Calculated properties

According to r2SCAN+rVV10, Al₂Cu₂Te₃S (space group C2) has a density of 5.04 g/cc, a signed distance to the hull of all other phases (positive above) of 33 meV per atom and a cohesive energy of the solid of 3.79 eV/atom. At the GGA-PBEsol level, MgLa₃N (space group Pm3̄m) shows a density of 5.69 g/cc, a signed distance to the hull of all other phases (positive above) of -27 meV per atom and a density of states at the Fermi level of 0.91 per eV per atom. At the r2SCAN+rVV10 level, Th₄GeAs₃ (space group Cmmm) shows a density of 9.34 g/cc, a signed distance to the hull of all other phases (positive above) of 1 meV per atom, a cohesive energy of the solid of 6.25 eV/atom and a density of states at the Fermi level of 0.53 per eV per atom. According to r²SCAN, Ga₃Ru₄Sc (space group Pmmm) has a density of 9.66 g/cc, a signed distance to the hull of all other phases (positive above) of 25 meV per atom, a cohesive energy of the solid of 5.15 eV/atom and a density of states at the Fermi level of 0.61 per eV per atom. According to r²SCAN, AuCs₃Ge₄ (space group Pmmn) has a density of 4.99 g/cc, a signed distance to the hull of all other phases (positive above) of -54 meV per atom and a cohesive energy of the solid of 2.97 eV/atom. According to r²SCAN, Sr2Rh12As7 (space group P-6) has a density of 9.51 g/cc, a signed distance to the hull of all other phases (positive above) of 6 meV per atom, a cohesive energy of the solid of 4.92 eV/atom and a density of states at the Fermi level of 0.60 per eV per atom. At the r2SCAN+rVV10 level, Cu2GeTeS2 (space group Cc) shows a density of 5.26 g/cc, a signed distance to the hull of all other phases (positive above) of 63 meV per atom and a cohesive energy of the solid of 3.76 eV/atom. At the r²SCAN level, epsilon-silver vanadium oxide shows a density of 4.86 g/cc, a signed distance to the hull of all other phases (positive above) of 4 meV per atom and a cohesive energy of the solid of 5.39 eV/atom. According to r²SCAN, Mg2GeSiN4 (space group Pc) has a density of 3.82 g/cc, a signed distance to the hull of all other phases (positive above) of 3 meV per atom and a cohesive energy of the solid of 4.94 eV/atom. At the r2SCAN+rVV10 level, cubic sodium tetraselenophosphate shows a density of 3.63 g/cc, a signed distance to the hull of all other phases (positive above) of -24 meV per atom and a cohesive energy of the solid of 3.12 eV/atom. In experiments on Ca(N3)2 (Fddd), the density is 2.2 g/cm³. According to r²SCAN, calcium diazide (space group Fddd) has a density of 2.24 g/cc, a signed distance to the hull of all other phases (positive above) of 86 meV per atom and a cohesive energy of the solid of 4.60 eV/atom. According to r²SCAN, La2(CN2)3 (space group C2/m) has a density of 4.00 g/cc, a signed distance to the hull of all other phases (positive above) of -335 meV per atom and a cohesive energy of the solid of 6.33 eV/atom. According to r2SCAN+U, W₃Ni₂MgO₁₂ (space group P2/c) has a density of 7.57 g/cc and a signed distance to the hull of all other phases (positive above) of 0 meV per atom. At the r²SCAN level, Cu₂Sr₃Si₃ (space group Amm2) shows a density of 3.79 g/cc, a signed distance to the hull of all other phases (positive above) of 142 meV per atom, a cohesive energy of the solid of 3.71 eV/atom and a density of states at the Fermi level of 0.42 per eV per atom. Experiment gives ScVO4 (I41/amd) a density of 3600 kg/m³. At the r2SCAN+rVV10 level, zircon scandium orthovanadate shows a density of 3.81 g/cc, a signed distance to the hull of all other phases (positive above) of -81 meV per atom and a cohesive energy of the solid of 6.61 eV/atom. According to r2SCAN+rVV10, WHg₃O₆ (space group P1̄) has a density of 9.74 g/cc, a signed distance to the hull of all other phases (positive above) of 64 meV per atom and a cohesive energy of the solid of 3.93 eV/atom. According to r²SCAN, SnAl₂Ti₅ (space group I4/mmm) has a density of 4.99 g/cc, a signed distance to the hull of all other phases (positive above) of 9 meV per atom and a density of states at the Fermi level of 0.67 per eV per atom. According to r2SCAN+rVV10, In₄K₁₄O₁₃ (space group P2₁/c) has a density of 3.22 g/cc, a signed distance to the hull of all other phases (positive above) of 20 meV per atom and a cohesive energy of the solid of 3.52 eV/atom. According to r²SCAN, AlCa₂F₇ (space group Pnma) has a density of 3.12 g/cc, a signed distance to the hull of all other phases (positive above) of 1 meV per atom and a cohesive energy of the solid of 5.48 eV/atom. According to r2SCAN+rVV10, SnPdLa (space group Pnma) has a density of 8.29 g/cc, a signed distance to the hull of all other phases (positive above) of 19 meV per atom, a cohesive energy of the solid of 5.00 eV/atom and a density of states at the Fermi level of 0.79 per eV per atom. According to r²SCAN, PtSi₃P₂ (space group P1) has a density of 5.51 g/cc, a signed distance to the hull of all other phases (positive above) of -61 meV per atom and a cohesive energy of the solid of 4.87 eV/atom. According to r2SCAN+rVV10, CdMg₂O₃ (space group P3̄m1) has a density of 5.53 g/cc, a signed distance to the hull of all other phases (positive above) of 53 meV per atom and a cohesive energy of the solid of 4.65 eV/atom. According to r²SCAN, GaNbCo₂ (space group F4̄3m) has a density of 8.56 g/cc, a signed distance to the hull of all other phases (positive above) of 291 meV per atom, a cohesive energy of the solid of 4.73 eV/atom and a density of states at the Fermi level of 0.29 per eV per atom. According to r²SCAN, Zr2TiN (space group P63/mmc) has a density of 6.03 g/cc, a signed distance to the hull of all other phases (positive above) of 156 meV per atom, a cohesive energy of the solid of 6.13 eV/atom and a density of states at the Fermi level of 0.66 per eV per atom. At the r²SCAN level, Ti₃SiO (space group Cmcm) shows a density of 4.81 g/cc, a signed distance to the hull of all other phases (positive above) of -15 meV per atom, a cohesive energy of the solid of 5.90 eV/atom and a density of states at the Fermi level of 0.38 per eV per atom. According to r²SCAN, calcium selenite (space group R3̄) has a density of 3.43 g/cc, a signed distance to the hull of all other phases (positive above) of 15 meV per atom and a cohesive energy of the solid of 4.65 eV/atom. According to r²SCAN, tungsten tetraboride (space group P6₃/mmc) has a density of 9.13 g/cc, a signed distance to the hull of all other phases (positive above) of 9 meV per atom, a cohesive energy of the solid of 6.77 eV/atom and a density of states at the Fermi level of 0.09 per eV per atom. According to r²SCAN, Cr₂NaRb₃O₈ (space group P3̄m1) has a density of 3.57 g/cc, a signed distance to the hull of all other phases (positive above) of -9 meV per atom and a cohesive energy of the solid of 4.50 eV/atom. According to r²SCAN, BaCdO2 (space group Pnma) has a density of 6.91 g/cc, a signed distance to the hull of all other phases (positive above) of -23 meV per atom and a cohesive energy of the solid of 4.24 eV/atom. According to r²SCAN, Ti8C3N4 (space group R-3m) has a density of 5.07 g/cc, a signed distance to the hull of all other phases (positive above) of 25 meV per atom, a cohesive energy of the solid of 6.80 eV/atom and a density of states at the Fermi level of 0.26 per eV per atom. At the r²SCAN level, lanthanum diselenide (space group P2₁/c) shows a density of 6.23 g/cc, a signed distance to the hull of all other phases (positive above) of -7 meV per atom and a cohesive energy of the solid of 5.02 eV/atom. According to r2SCAN+U, ScWO4 (space group Cmmm) has a density of 6.93 g/cc and a signed distance to the hull of all other phases (positive above) of -14 meV per atom.